Calculated properties

With r2SCAN+rVV10, we obtain for BaPd2Sb2 (space group I4/mmm) a density ρ of 8.02 g/cm^3. With DFT-r2SCAN, we obtain for Mg4PtSi2 (space group R-3m) a rigidity modulus of 37.8 GPa, a tensile modulus of 95.6 GPa, a ν of 0.27, a density ρ of 4.10 g/cm^3, a hydrostatic bulk modulus of 67.5 GPa and a universal anisotropy factor AU of 0.38. With r2SCAN+rVV10, we obtain for Y5Sb4Te (space group Immm) an Y-4d N(EF) per eV per Y atom of 0.34, a Sb-5s N(EF) per eV per Sb atom of 0.002, a Sb-5p N(EF) per eV per Sb atom of 0.064, a Te-5s N(EF) per eV per Te atom of 0.002 and a Te-5p N(EF) per eV per Te atom of 0.041. With DFT-r2SCAN, we obtain for ZrSi64 (space group P-43m) a number of electrons in occupied 4d states per Zr atom of 3.7, a barycentre of the filled part of the Zr 4d band referenced to the Fermi energy of -3.34 eV, a number of electrons in occupied 3p states per Si atom of 2.8 and a barycentre of the filled part of the Si 3p band referenced to the Fermi energy of -4.47 eV. With r2SCAN+rVV10 shifted to the HSE06 gap, we obtain for NaLiBrCl (space group P63mc) an energy at which direct absorption first reaches 1 per micrometre of 6.27 eV, a theoretical absorption onset relative to the band gap of 0.02 eV, an energy at which direct absorption first reaches 10 per micrometre of 6.87 eV, an optical absorption coefficient for vertical transitions at a wavelength of 589 nm of 0.00 per μm and an ideal solar cell efficiency η (thickness L = 0.5 μm, direct absorption) of 0.0 %. With DFT-r2SCAN, we obtain for LaNiAgP2 (space group P4/nmm) a La-5d N(EF) per eV per La atom of 0.11, a La-4f N(EF) per eV per La atom of 0.078, a Ni-3d N(EF) per eV per Ni atom of 0.53, an Ag-4d N(EF) per eV per Ag atom of 0.028 and a P-3p N(EF) per eV per P atom of 0.22. Calculations on Nb3B3C (space group Cmcm) with DFT-r2SCAN yield an unscreened intraband plasma energy of 4.13 eV, an unscreened plasma energy (minimum over polarisation directions) of 2.56 eV, a lowest plasmon excitation energy of 23.16 eV, a plasmonic figure of merit −ε′/ε″ at 633 nm of 0.02, a solar absorptance at zero transmittance of 40 % and a T_lum (film thickness 10 nm) of 17 %. Calculations on Mg(NO3)2 (space group P-3m1) with r2SCAN+rVV10 yield a volume of 12.2 Å³ per atom. With DFT-r2SCAN, we obtain for Hf3Zr3CoGa2 (space group P-62m) a saturation magnetisation μ_0M_s of 0.060 T and a Fermi-level spin polarization of -15 %. With DFT-r2SCAN, we obtain for Na5TlF6 (space group C2/m) an electron effective mass m* of 0.81 mₑ. Calculations on CaMg6ZnO8 (space group P4/mmm) with r2SCAN + SOC yield a magnitude of the valence-band spin splitting of 0.00 meV, a VB spin-splitting coefficient α of 0.00 eV Å, a conduction-band spin splitting Δc of 0.00 meV and a conduction-band spin-splitting coefficient α of 0.00 eV Å. With DFT-r2SCAN, we obtain for CsHSeO4 (space group P21/c) an electric field gradient Vzz at Cs of -2.25 ×10²¹ V/m², an asymmetry parameter of the electric field gradient at Cs of 0.80, a Cs NQCC (absolute value) of 0.186 MHz, a highest-frequency Cs NQR line of 0.037 MHz, an electric field gradient Vzz at H of 2.40 ×10²¹ V/m² and an asymmetry parameter of the electric field gradient at H of 0.17.